Calculated properties

Task: estimate the DFT (PBEsol) result for a two-dimensional crystal of YInTe2Cl2 (+4.8% biaxial strain in its plane) (remark: doubtful).
Answer: E_vac − E_VBM 5.97 eV

Q: What does rSCAN give for BiSb (R3m)?
A: The atomic volume is 34.4 Å³/atom.

Task: estimate the MACE-MPA-0 (machine-learned potential) result for CoRuAl2 (P4/mmm) (-3% uniaxial strain along [001]).
Answer: atomic volume 12.5 Å³/atom

Task: estimate the SevenNet-0 (machine-learned potential) result for Cu2PbO2 (C2/c) (-2.25% biaxial strain in the (010) plane, other dimensions held).
Answer: E_strained − E_unstrained 6.414 meV/atom and average in-plane normal stress (+ tensile, − compressive) -3.117 GPa

Q: What does PBEsol0 give for Cd2HgS3 (P3m1)?
A: The theoretical energy gap is 1.88 eV.

Task: estimate the DFT (PBE) result for Fe2PtNi (P2/m) (+0.75% biaxial strain in the (001) plane).
Answer: atomic volume 12.9 Å³/atom

Task: estimate the SevenNet-0 (machine-learned potential) result for CaZn2CdO4 (Pm).
Answer: Hill shear modulus 21.56 GPa, VRH Young's modulus 59.43 GPa, ν_VRH 0.378, polycrystalline longitudinal sound velocity 4.698 km s⁻¹, aggregate shear-wave velocity VS 2.078 km s⁻¹ and Debye temperature from elastic constants 286.8 K

Q: What does DFT (PBEsol) give for Al2AsSb (R3m) (-1.5% uniaxial strain along [0001])?
A: The atomic volume is 25.8 Å³/atom.

When unstrained ZnS (8H, P63mc) is measured, the band gap is 3.83 eV.
Task: estimate the HSE06@PBE result for 8H-ZnS (+0.75% uniaxial strain along [0001]).
Answer: theoretical energy gap 3.14 eV

Q: What does HSE06@PBE give for InGaAlN3 (P3m1)?
A: The theoretical direct gap Eg,dir is 1.609 eV.

Q: What does DFT (PBEsol) give for Sn3Ge (C2/m) (-1.5% uniaxial strain along [100])?
A: The a is 11.21 Å, the lattice parameter b is 11.29 Å, the unit cell dimension c is 3.121 Å, the crystal density is 7.211 g/cm^3, the average nearest-neighbour interatomic distance is 2.789 Å and the shortest center-to-vertex distance in the Sn coordination polyhedron is 2.818 Å.

Q: What does r2SCAN meta-GGA give for Mg2SnSiO6 (R3) (remark: doubtful: it includes the strain energy of another functional's geometry)?
A: The formation enthalpy is -2.64 eV/atom.